Computed values

crystal	system	functional	remark	result
fcc nickel	nickel vacancy (V_Ni) diffusion, path: a nearest-neighbour hop	GGA-PBEsol	the same calculation in RPBE missed its lab check	migration volume (positive if pressure raises the barrier) 1.6 Å³; slope of the migration barrier with tensile biaxial strain in the (111) plane -33 meV/%; slope of the migration barrier with tensile strain under uniaxial stress along [100] (minimum over orientations) -85 meV/%; slope of the migration barrier with tensile strain under uniaxial stress along [100] (maximum over orientations) 33 meV/%
amorphous In-Ga-Zn oxide (In:Ga:Zn = 2:1:2)	O atom (bonded to 2 In and 1 Ga; 3.15 Å from the defect) at an O vacancy (charge +2; the missing O was bonded to 2 In, 1 Ga and 1 Zn; nearest metals Zn at 2.0 Å, Ga at 2.4 Å, In at 2.4 Å, In at 2.4 Å and Zn at 3.2 Å)	r²SCAN	not checked against measurements; a learned potential made the glass; includes a lasting rearrangement of the glass; without the cell's charged background, about 0.2 eV higher per unit of positive charge; with the core hole its sign may differ	initial-state O 1s binding-energy shift (relative to its element's mean in the defect-free film) -0.16 eV; initial-state O 1s binding-energy shift (relative to the same atom without the defect) 0.30 eV
two-atom system of uncharged Mn and Ru in free space	lowest potential curve found, separated-atom asymptote set to zero	scalar-relativistic MP2	not checked against measurements; less sure, as one determinant describes the pair poorly; far from CCSD(T), as second order isn't enough	interaction energy (1.4 Å apart) 6.560 eV; interaction energy (1.5 Å apart) 1.004 eV
an isolated pair of neutral Si and Rh atoms	lowest electronic state found, relative to the separate atoms	scalar-relativistic MP2	not checked against measurements; far from CCSD(T), as second order isn't enough	interaction energy (2 Å apart) -6.012 eV